We ran DFT (PBEsol) on Co in P63/mmc (relaxed (0001)[1-100] shear, constant hydrostatic P = 8 GPa, stress and strain measured from the pressurized state) (remark: not checked against measurements) and found that its ideal shear strength (first maximum of the true stress) is 8.86 GPa and its engineering shear strain at peak shear stress is 9.6 %.
We ran RPBE on ordered Sb-for-N substitution (1 per 8 N sites) in AlN in P63mc (B4 parent lattice, cell formula Al8N7Sb, cell symmetry P3m1, total charge 0, shear plane (10-10), shear direction [-12-10], all other stresses zero) (remark: not checked against measurements; earlier instabilities weren't tested) and found that its ideal shear strength (first maximum of the true stress) is 8.36 GPa, its engineering shear strain at peak shear stress is 16.2 % and its change in ideal shear strength relative to the pure host is -53.5 %.
We ran r2SCAN meta-GGA on RuSi in Pm-3m (relaxed (110)[001] shear, constant hydrostatic P = 8 GPa, stress and strain measured from the pressurized state) (remark: not checked against measurements; in r2SCAN an instability sets in before the peak) and found that its ideal shear strength (first maximum of the true stress) is 20.1 GPa and its engineering shear strain at peak shear stress is 28 %.